Computed values

With r2SCAN meta-GGA, we obtain for substitutional Bi on the Zr site (site 1 of 2) in ordered Hf0.25Zr0.75N in Pmmm, orthorhombic (Bi doping level: 16.7%) an electronic density of states near the Fermi level (within about 0.4 eV) of 0.297 states/eV per atom.